a ferroelectric o-phase (Pca21) ZrO2 (001) layer between two grounded Pt (111) contacts (8 cation planes thick, fcc Pt strained to fit the film, abrupt single-domain model, polarization counted from cubic fluorite) was studied in RPBE on r2SCAN+rVV10 geometries (remark: the same calculation in HSE06 missed its lab check; the electrode is strained by up to 5.3%; an electrode reconstructed), where its p-type Schottky barrier with polarisation pointing towards the interface equals 1.30 eV. Within PBEsol with a finer k-mesh on r2SCAN+rVV10 geometries, a (001) slab of Hf0.5Zr0.5O2 in the polar orthorhombic Pca2_1 phase between the VO2 faces of shorted SrVO3(001) electrodes (8 cation planes thick, ordered alloy, cubic perovskite SrVO3 strained to fit the film, abrupt single-domain model, polarization counted from cubic fluorite) (remark: the same calculation in HSE06 missed its lab check; the electrode is strained by up to 6.8%; an electrode reconstructed; sensitive to spin) is found to have a p-type Schottky barrier with polarisation pointing towards the interface of 1.47 eV.